Calculated properties

DFT-PBE predicts that the TiWCP(11-20) surface [R3m] (slab thickness = 9.4 Å) has an electronic DOS in a window of about ±0.2 eV centered on the Fermi energy of 0.628 states/eV per atom.
PBE+D3(BJ) predicts that the (001) surface of Cu2Sb [P4/nmm] (6.1 Å film) (remark: doubtful) has an electronic DOS in a window of about ±0.2 eV centered on the Fermi energy of 0.376 states/eV per atom.
DFT-PBE gives the Ta2WMo2(010) surface [Cm] (slab thickness = 4.5 Å) an electronic DOS in a window of about ±0.2 eV centered on the Fermi energy of 1.348 states/eV per atom.
AM05 gives the ordered BaGe0.5Si0.5(010) surface [Amm2] (slab thickness = 7.5 Å) an electronic DOS in a window of about ±0.2 eV centered on the Fermi energy of 0.804 states/eV per atom.
revPBE+D3(BJ) predicts that the face-centered cubic gold(111) surface (slab thickness = 21.2 Å) has an electronic DOS in a window of about ±0.2 eV centered on the Fermi energy of 0.298 states/eV per atom.
r2SCAN+D3(BJ) gives an atomically thin sheet of TaWMoS6 [Cm] (2-layer stack) an electronic DOS in a window of about ±0.2 eV centered on the Fermi energy of 0.288 states/eV per atom.
DFT-PBEsol gives a slab cut parallel to the (110) plane of IrV (thickness ≈ 8 Å, Rh substituted for the outermost Ir) an electronic DOS in a window of about ±0.2 eV centered on the Fermi energy of 1.237 states/eV per atom, a spin polarization near EF of 0.40 % and a highest spin moment of any atom of 0.163 Bohr magnetons.
vdW-DF-cx gives the palladium(001) surface [Fm-3m] (slab thickness = 11.7 Å) an electronic DOS in a window of about ±0.2 eV centered on the Fermi energy of 2.096 states/eV per atom.
rev-vdW-DF2 predicts that a sheet of TaInPI [P3m1] (1 layer) has an electronic DOS in a window of about ±0.2 eV centered on the Fermi energy of 0.585 states/eV per atom.
DFT-PBEsol predicts that the (100) surface of LiTiO2 [I41/amd] (8.1 Å film) has an electronic DOS in a window of about ±0.2 eV centered on the Fermi energy of 0.262 states/eV per atom.
revPBE predicts that the (001) surface of LiAg [I41/amd] (9.1 Å film) (remark: doubtful) has an electronic DOS in a window of about ±0.2 eV centered on the Fermi energy of 0.264 states/eV per atom.
DFT (LDA) predicts that an atomically thin sheet of MoReS4 [Pmmn] (2-layer stack) has an electronic DOS in a window of about ±0.2 eV centered on the Fermi energy of 0.454 states/eV per atom.
DFT-PBE predicts that the BaFe2S4(100) surface [I4/m] (slab thickness = 10.9 Å) (remark: doubtful) has an electronic DOS in a window of about ±0.2 eV centered on the Fermi energy of 0.875 states/eV per atom.
DFT-PBEsol gives CoNiGeSi [Pmc21] an electronic DOS in a window of about ±0.2 eV centered on the Fermi energy of 0.352 states/eV per atom.
DFT-PBEsol predicts that the molybdenum diarsenide(100) surface [C2/m] (slab thickness = 7.9 Å) has an electronic DOS in a window of about ±0.2 eV centered on the Fermi energy of 0.653 states/eV per atom.
DFT-PBE predicts that the Mo2CoS4(100) surface [C2/m] (slab thickness = 11.3 Å) has an electronic DOS in a window of about ±0.2 eV centered on the Fermi energy of 0.626 states/eV per atom.